MnInAlS<sub>4</sub> in I-4 by r2SCAN+rVV10 -> shear modulus G 21 GPa, Young modulus 54 GPa
rock-salt VC in Fm-3m by r2SCAN meta-GGA -> shear modulus G 229 GPa, Young modulus 555 GPa [experiment: shear modulus = 157 GPa (298 K), Young's modulus = 422 GPa]
CaMnTe<sub>2</sub> in P-4m2 by r2SCAN meta-GGA -> shear modulus G 5 GPa, Young modulus 15 GPa
CaGeTe2 in R-3m by r2SCAN+rVV10 -> shear modulus G 31 GPa, Young modulus 77 GPa
Sr<sub>3</sub>Nb<sub>2</sub>O<sub>7</sub> in Cmcm by r2SCAN meta-GGA -> shear modulus G 72 GPa, Young modulus 187 GPa
Al<sub>2</sub>BiSb in P-4m2 by r2SCAN+rVV10 -> shear modulus G 29 GPa, Young modulus 73 GPa
ZrGa<sub>2</sub> in Cmmm by r2SCAN meta-GGA -> shear modulus G 70 GPa, Young modulus 174 GPa
BaNiS<sub>2</sub> in P4/nmm by r2SCAN+rVV10 -> shear modulus G 29 GPa, Young modulus 73 GPa